Computed values

Crystal & Symmetry & Functional & Formation enthalpy [eV/atom] & lab value \\
\hline
PbSn32S7F48 & #146 & optB86b-vdW & -1.96 & - \\
K5As4 & #2 & r2SCAN+rVV10 & -0.49 & K5As4 (C2/m): formation enthalpy -452.7 kJ/mol (298 K) \\
Y6Ge4SiTe & #59 & DFT (r2SCAN) & -1.06 & - \\
AgGa(CO3)2 & #148 & r2SCAN+rVV10 & -1.45 & - \\
Ta6SnC5 & #164 & DFT (r2SCAN) & -0.59 & - \\
Te20O41 & #1 & B3LYP & -0.90 & - \\
K2Sc3InSe6 & C2/m & DFT (r2SCAN) & -1.71 & - \\
K7NaSr8PbSn7HCl38F & #1 & r2SCAN+rVV10 & -2.12 & - \\